1. gas-phase Mo(N(CH3)2)4 + CH3 -> Mo(CH3NCH2)(N(CH3)2)3 + CH4: transition-state theory with Eckart tunneling on ωB97M-V//ωB97X-D3(BJ) (remark: not checked against measurements; overstated, as the saddle lies below the reactants) log10 of the rate constant in cm³ molecule⁻¹ s⁻¹ (100 °C, high-pressure limit) -15.7, log10 of the rate constant in cm³ molecule⁻¹ s⁻¹ (200 °C, high-pressure limit) -15.4, log10 of the rate constant in cm³ molecule⁻¹ s⁻¹ (300 °C, high-pressure limit) -15.2, log10 of the rate constant in cm³ molecule⁻¹ s⁻¹ (400 °C, high-pressure limit) -15.0
2. gas-phase conversion of SnH3Cl to SnH4 via protonolysis by H2 with release of HCl: transition-state theory with Eckart tunneling on PW6B95-D3(BJ)//ωB97X-D3(BJ) (remark: the same calculation in ωB97M-V missed its lab check on rates) log10 of the rate constant in cm³ molecule⁻¹ s⁻¹ (100 °C, high-pressure limit) -37.6, log10 of the rate constant in cm³ molecule⁻¹ s⁻¹ (200 °C, high-pressure limit) -32.0, log10 of the rate constant in cm³ molecule⁻¹ s⁻¹ (300 °C, high-pressure limit) -28.4, log10 of the rate constant in cm³ molecule⁻¹ s⁻¹ (400 °C, high-pressure limit) -25.8
3. vapor-phase ligand metathesis of InF3 with GeH4 giving InHF2 and GeH3F: transition-state theory with Eckart tunneling on CCSD(T)//ωB97X-D3(BJ) (remark: not checked against measurements; its basis overbinds saddles with such heavy atoms, so the barrier is probably too low) log10 of the rate constant in cm³ molecule⁻¹ s⁻¹ (100 °C, high-pressure limit) -15.2, log10 of the rate constant in cm³ molecule⁻¹ s⁻¹ (200 °C, high-pressure limit) -14.7, log10 of the rate constant in cm³ molecule⁻¹ s⁻¹ (300 °C, high-pressure limit) -14.3, log10 of the rate constant in cm³ molecule⁻¹ s⁻¹ (400 °C, high-pressure limit) -14.0
4. gas-phase abstraction Ni(Me-amd)2 + CH3 → Ni(CH3NC(CH2)NCH3)(Me-amd) + CH4, Me-amd: N,N'-dimethylacetamidinate: transition-state theory with Eckart tunneling on PW6B95-D3(BJ)//ωB97X-D3(BJ) (remark: not checked against measurements) log10 of the rate constant in cm³ molecule⁻¹ s⁻¹ (100 °C, high-pressure limit) -17.1, log10 of the rate constant in cm³ molecule⁻¹ s⁻¹ (200 °C, high-pressure limit) -16.4, log10 of the rate constant in cm³ molecule⁻¹ s⁻¹ (300 °C, high-pressure limit) -15.9, log10 of the rate constant in cm³ molecule⁻¹ s⁻¹ (400 °C, high-pressure limit) -15.4
5. gas-phase silylation reaction Ti(CH3CH(CH3)O)4 + Si2H6 → Ti(CH3CH(CH3)O)3(SiH3) + SiH3OCH(CH3)2: transition-state theory with Eckart tunneling on r2SCAN-D4//ωB97X-D3(BJ) (remark: not checked against measurements) log10 of the rate constant in cm³ molecule⁻¹ s⁻¹ (100 °C, high-pressure limit) -29.4, log10 of the rate constant in cm³ molecule⁻¹ s⁻¹ (200 °C, high-pressure limit) -26.6, log10 of the rate constant in cm³ molecule⁻¹ s⁻¹ (300 °C, high-pressure limit) -24.7, log10 of the rate constant in cm³ molecule⁻¹ s⁻¹ (400 °C, high-pressure limit) -23.4
6. gas-phase protolysis Ti(CH3)2Cp2 + CH3OH → Ti(CH3O)(CH3)2Cp + CpH: transition-state theory with Eckart tunneling on r2SCAN-D4//ωB97X-D3(BJ) (remark: the same calculation in ωB97M-V missed its lab check on rates; part of the path wasn't followed, so the barrier may be higher) log10 of the rate constant in cm³ molecule⁻¹ s⁻¹ (100 °C, high-pressure limit) -22.4, log10 of the rate constant in cm³ molecule⁻¹ s⁻¹ (200 °C, high-pressure limit) -20.8, log10 of the rate constant in cm³ molecule⁻¹ s⁻¹ (300 °C, high-pressure limit) -19.6, log10 of the rate constant in cm³ molecule⁻¹ s⁻¹ (400 °C, high-pressure limit) -18.7
7. gas-phase protolysis Ni(CH2CHCH2)Cp + H2O2 → Ni(OOH)Cp + CH3CHCH2: transition-state theory with Eckart tunneling on PBE0-D3(BJ)//ωB97X-D3(BJ) (remark: the same calculation in ωB97M-V missed its lab check on rates; needs a change of spin, so may be far slower; another path, which needs no crossing of spins, may set the rate) log10 of the rate constant in cm³ molecule⁻¹ s⁻¹ (100 °C, triplet path, high-pressure limit) -19.8, log10 of the rate constant in cm³ molecule⁻¹ s⁻¹ (200 °C, triplet path, high-pressure limit) -18.4, log10 of the rate constant in cm³ molecule⁻¹ s⁻¹ (300 °C, triplet path, high-pressure limit) -17.4, log10 of the rate constant in cm³ molecule⁻¹ s⁻¹ (400 °C, triplet path, high-pressure limit) -16.7
8. gas-phase protolysis TaHCp2Cl2 + HCl → TaCp2Cl3 + H2: transition-state theory with Eckart tunneling on PW6B95-D3(BJ)//ωB97X-D3(BJ) (remark: the same calculation in ωB97M-V missed its lab check on rates) log10 of the rate constant in cm³ molecule⁻¹ s⁻¹ (100 °C, high-pressure limit) -25.2, log10 of the rate constant in cm³ molecule⁻¹ s⁻¹ (200 °C, high-pressure limit) -22.8, log10 of the rate constant in cm³ molecule⁻¹ s⁻¹ (300 °C, high-pressure limit) -21.2, log10 of the rate constant in cm³ molecule⁻¹ s⁻¹ (400 °C, high-pressure limit) -20.0